First-principles data

rhombohedral Ir2PdSn4 [R-3m], (10-11) facet, 7.2 Å thin film by GGA-PBEsol → γ_surf 1.0 J m⁻²
triclinic Ti5Mo [P-1], (110) facet, 10.5 Å thin film by HSEsol → theoretical band gap 0.0 eV